dried amorphous SiO2, with strained, exposed Si and 1.4 free OH per nm², C atom (in C3H7Cl2Si; bonded to 2 H, C and Si) of reacted Si(nPr)Cl3 (split into C3H7Cl2Si (on O) and Cl (on Si)), coverage 0.69 per nm²
functional: r²SCAN+rVV10
remark: one small patch, and a learned potential made the glass; the surface is metastable, as it has a lower form; other products may be lower
C–H bond length: 1.10 Å
bond length d(C-C): 1.53 Å
C–Si bond length: 1.84 Å
height z (z = 0 at the top heavy atom of the adsorbate-free surface): 1.8 Å